Si-doped tetragonal Hf0.25Zr0.75O2 (P42/nmc) with 3.12% of the cation sites substituted (stress-free, one quasi-random Zr24Hf7SiO64 cell) was studied in r2SCAN+rVV10, where its average Bader charge of Si equals 3.30 e, its average Bader charge of Zr equals 2.70 e, its average Bader charge of Hf equals 2.74 e and its average Bader charge of O equals -1.36 e. Within HSE06 on r2SCAN+rVV10 geometries, polar orthorhombic Hf0.5Zr0.5O2 (No. 29) with 3.12% of the anions replaced by N and 1.56% of the O sites vacant to balance charge (clamped to the polar phase's (001) plane at -2% biaxial strain, in its own lowest orientation, one quasi-random Hf16Zr16O61N2 cell) (remark: not checked against measurements) is found to have a theoretical energy gap (counting any defect levels) of 4.73 eV. the second transition state in the aqueous cleavage of the Si-N bond of SiF3-N(CH3)SiH3 (a cluster model of SiCN) by HF2⁻ (3 further explicit waters, etchant at 1 mol/L, associative path; at this point: H transfer) was studied in ωB97M-V/SMD//B3LYP-D4, where its Wiberg bond index of the Si–N bond to the leaving group equals 0.61, its central Si atomic charge (IAO) equals 2.02 e and its partial charge on the leaving nitrogen from intrinsic atomic orbital analysis equals -0.92 e. Within r²SCAN, an O atom (neighbours Zn at 1.92 Å (which has 4 O), Zn at 1.94 Å (4 O), Zn at 1.98 Å (4 O); 2.41 Å from the defect) at interstitial H (charge -1; as H on metal; nearest metals Zn at 1.7 Å, Zn at 1.7 Å, Zn at 2.2 Å, Zn at 2.8 Å and Zn at 3.4 Å) in a-GaZnO (Ga:Zn = 1:5) (remark: such values missed their lab check; a learned potential made the glass; usually not the lowest form at this charge) is found to have an electric quadrupole coupling constant C_Q of the O-17 nucleus of -3.03 MHz and an electric-field-gradient (EFG) asymmetry η of 0.34. Within RPBE at r2SCAN's lattice, the Ca-F pair (Ca_Ga–F_i) in wurtzite gallium(III) nitride [#186] (charge -2, Cs symmetry, local vibrational mode: the 3rd highest of 8 found about its light atoms, mostly of atoms other than the defect's F) (remark: further local modes may be missing) is found to have a vibrational frequency in the harmonic approximation of 777 1/cm. Within HSE06, Os on Ti's site in rutile TiO2 [P42/mnm] (charge +2, spin 1, about C2h symmetry, nucleus: Os with 6 O at 1.87 to 1.95 Å, part of the defect and with the most spin) (remark: transition-metal guests' couplings missed their lab check; the orbital term is left out, and may be large; the isotropic part lacks core polarization; in a test radical the isotropic part was over 25% off the all-electron value) is found to have a ¹⁸⁹Os anisotropic hyperfine parameter b (A∥ = a + 2b) of 38.0 MHz. A C atom (bonded to H and 2 C) of intact adsorbed acetylacetone (enol) on (-111)-oriented monoclinic HfO2 with a hydroxylated surface holding 2.3 terminal OH, 2.3 bridged OH and 2.3 H2O per square nanometre (coverage 0.76 per nm²) was studied in r2SCAN on r2SCAN+rVV10 geometries (remark: at best metastable, as a reacted form is lower), where its net Bader charge of the carbon atom in the ground state equals 0.19 e, its Bader charge on core-ionised C, counting the hole's positive charge equals -1.26 e and its adsorbate Bader electron gain in the core-hole state (overstates charge transfer) equals 0.12. An ordered monolayer of the carboxylic acid C19H38O2 (R-COOH → RCOO* + ½ H2, R = octadecyl) on bare tetragonal W2N(001), of the β-Mo2N type (5.46 molecules per nm², 1 per cell) was studied in BEEF-vdW on rev-vdW-DF2 geometries (remark: this kind of calculation missed its lab check; such changes were mostly too negative), where its WF shift vs. uncoated substrate equals -1.42 eV. Within rev-vdW-DF2//r2SCAN+rVV10, the reaction H2S(g) → S(surface) + H2(g) on initially bare NiSi(010) surface (Pnma, shortest axis b) at an adsorbed S coverage of 0.9 nm⁻² (1.13 nm² cell) (remark: not checked against measurements; a rebuilt layer, which a real surface needn't reach; the starting surface has a lower form) is found to have a ΔEr averaged over coverage from 0 to this value of -1.88 eV. Within PBEsol ΔSCF on r2SCAN+rVV10 geometries, an O atom (bonded to C, and to La of the surface; accepting an H bond from O) of intact adsorbed hexafluoroacetylacetone (enol) on pristine (0001) facet of hexagonal-phase La2O3 (coverage 0.83 per nm²) (remark: not checked against measurements; a little less sure, as it converged slowly) is found to have a shift in O 1s binding energy from O bonded to C in gaseous Hhfac of -2.95 eV. a (0 1 0)-oriented Cu3Sn surface [#59] (D0a structure, axes b < c < a, 17.1 Å slab, relaxed in the 1×1 cell, cut between atomic planes 2.14 Å apart, with Cu and Sn outermost on both sides, for the outermost Sn atom) was studied in r²SCAN, where its outward displacement from the ideal bulk position equals 0.27 angstrom, its in-plane displacement from the bulk position equals 0.02 angstrom, its Bader charge equals 0.14 e and its shortest Sn-Cu interatomic distance equals 2.744 angstrom. the reaction SiH3Cl* → SiH2Cl* + H* on Si-terminated NbSi2(10-12) precovered with 9.1 Cl per nm² (1.53 nm² cell) was studied in RPBE//rev-vdW-DF2 (remark: the layer has a lower arrangement that the search missed; the surface itself rearranges; counts from the reactant's rearranged layer; the top may be too high, as its layer is in a higher form than the reactant's; the search may have missed a lower arrangement of the layer; may include a further rebuilding of the surface; the barrier may be far too high, as the top wasn't joined to the reactant; no saddle, as the path falls straight to the products), where its Ea,app along the proposed path (gas-phase reactant as reference) equals 1.17 eV.